DFT results

Task: estimate the DFT-HSE06 result for a (010) film of Hf2CuGe (about 8 Å thick (on the ordered crystal's own axes), with Zn for the outermost Cu).
Answer: calculated E_gap 0.00 eV

Q: What does DFT-PBEsol give for a neutral H vacancy in BaMgBiH (space group P3m1) (32-atom cell)?
A: The M_tot per cell is 1 Bohr magnetons and the largest local magnetic moment (spin contribution) is 0.105 Bohr magnetons.